Simulation summary

Calculations on lanthanum replacing strontium (LaSr) in Al2Ag3Sr (P6/mmm, no. 191) (16.7% La) with SOGGA yield an average DOS within approximately ±0.4 eV of the Fermi level of 0.475 states/eV per atom.